Computed values

## K2HfH6 (P-62m), (10-10) surface, 21.7 Å film
PET-OMAD-S (machine-learned potential) results
surface formation energy: 0.4 J m⁻²

## Ca3ScAu4 (P4/mmm), Ga substituting for Au (14-fold site), 1 in 16
SG4 results
remark: doubtful: it includes the strain energy of another functional's geometry
substitutional energy: 0.6 eV

## Cd₅S₂Se₂Te (Cm, No. 8), (0 1 0) face, film 6.4 angstroms in thickness
r²SCAN results
E_vac − E_CBM: 3.9 eV

## cesium calcium zinc selenide Cs₂CaZn₂Se₄ (C2/m, No. 12)
vdW-DF-C09 results
atomic volume: 28 Å³/atom

## Sc6Se5S (C2/m)
LDA results
computed E_gap: 0.0 eV

## Nb2WMoC4 (P3m1), (11-20) surface, 4.4 Å film
HSE06 results
work function: 4.1 eV

## indium gallium selenide InGaSe₂ (P6̄m2, No. 187), Cl_Se (site 2 of 4), 1 out of 24
HSE06+D3(BJ) results
remark: doubtful
computed maximum gap around the Fermi energy: 1.010 eV

## Nb₂AsP (C2, No. 5), W_Nb (site 3 of 5), 1 out of 16
PBEsol results
substitutional energy: 1.3 eV